DFT results

Crystal & Space group & Theory & Remark & Theoretical absorption onset energy minus bandgap [eV] & Direct absorption edge (α = 10 μm⁻¹) [eV] & α_direct at λ = 589 nm [per μm] & Ideal PCE at 0.5 μm absorber thickness (direct transitions only) [%] \\
\hline
HfSrTe3 & C2/m, no. 12 & r2SCAN shifted to the HSE06 gap + spin-orbit coupling & - & 0.62 & 1.93 & 21 & 16.3 \\
W3MoSe8 & P-6m2 & r2SCAN+rVV10 shifted to the HSE06 gap & - & 0.48 & 2.07 & 12 & 19.1 \\
Ag2BaSe2 & I4/mmm, no. 139 & r2SCAN+rVV10 shifted to the HSE06 gap & - & 0.10 & 2.43 & 6.6 & 25.9 \\
Na2MnCO7P & P2_1/m, no. 11 & r2SCAN+U shifted to the HSE06 gap & - & 0.34 & 2.70 & 0.00 & 6.5 \\
CaCd3O4 & Cmmm & r2SCAN shifted to the HSE06 gap & - & 1.03 & 3.44 & 0.0054 & 5.7 \\
LaAuTe2 & Pbcm & r2SCAN+rVV10 shifted to the HSE06 gap & - & 0.14 & 1.90 & 21 & 28.1 \\
BaGeTe2 & C2/c, no. 15 & r2SCAN+rVV10 shifted to the HSE06 gap & - & 0.22 & 2.44 & 0.00 & 16.0 \\
CuAg3F6 & R-3, no. 148 & r2SCAN shifted to the HSE06 gap & - & 0.00 & 1.70 & 56 & 28.6 \\
NpIn2Br4F2 & C2/m, no. 12 & r2SCAN+rVV10 shifted to the HSE06 gap & - & 0.10 & 4.16 & 0.00 & 13.1 \\
MoNdBa2O6 & P-1, no. 2 & r2SCAN+U shifted to the HSE06 gap & 4f levels left out & 1.82 & 3.13 & 0.29 & 7.5 \\
BaCoS2 & P21/m & r2SCAN shifted to the HSE06 gap & - & 0.10 & 2.28 & 0.00 & 16.8 \\
GaInMgTe4 & I-4, no. 82 & r2SCAN shifted to the HSE06 gap + spin-orbit coupling & - & 0.06 & 2.50 & 2.5 & 23.1 \\